{"formula": "orthorhombic calcium platinum arsenide (CaPtAs₂)", "sg": "No. 63", "case": "in the BaPtAs₂ lattice", "xc": "r2SCAN", "D(E) averaged from about 0.2 eV below to about 0.2 eV above E_F [states/eV per atom]": 0.370}
{"formula": "orthorhombic TiV₂W intermetallic", "sg": "No. 71", "case": "under biaxial strain of -3% in the (100) plane, other dimensions fixed", "xc": "HSE06", "D(E) averaged from about 0.2 eV below to about 0.2 eV above E_F [states/eV per atom]": 0.935, "average Fermi velocity [10⁵ m/s]": 4.144, "total energy per atom referenced to zero strain [meV per atom]": 38.56, "mean in-plane stress σ_∥ (positive = tensile) [GPa]": -15.28}
{"formula": "monoclinic mercury lead manganese telluride (HgPbMn₂Te₄)", "sg": "No. 12", "xc": "r2SCAN", "D(E) averaged from about 0.2 eV below to about 0.2 eV above E_F [states/eV per atom]": 0.396, "electron spin polarization in an energy window around E_F [%]": 46.69, "largest single-site spin moment (m_max) [μB]": 4.279}
{"formula": "orthorhombic tungsten molybdenum oxide (WMoO₅)", "sg": "No. 38", "case": "external pressure of 2 GPa", "xc": "LAK", "D(E) averaged from about 0.2 eV below to about 0.2 eV above E_F [states/eV per atom]": 0.284}
{"formula": "Ti3SbO2", "sg": "P-3m1", "case": "at 9 GPa", "xc": "r2SCAN+SOC", "D(E) averaged from about 0.2 eV below to about 0.2 eV above E_F [states/eV per atom]": 0.754}
{"formula": "tetragonal MnFe₄Co₂Pd intermetallic", "sg": "No. 139", "xc": "r2SCAN", "D(E) averaged from about 0.2 eV below to about 0.2 eV above E_F [states/eV per atom]": 0.636, "electron spin polarization in an energy window around E_F [%]": -54.23, "largest single-site spin moment (m_max) [μB]": 3.243}
{"formula": "trigonal titanium platinum silicide (TiPt₂Si₆)", "sg": "No. 164", "case": "in the TiNi₂Si₆ lattice", "xc": "PBEsol", "D(E) averaged from about 0.2 eV below to about 0.2 eV above E_F [states/eV per atom]": 0.402}
{"formula": "tetragonal ordered Hg₀.₅Zn₀.₅O", "sg": "No. 141", "xc": "LDA", "D(E) averaged from about 0.2 eV below to about 0.2 eV above E_F [states/eV per atom]": 0.125}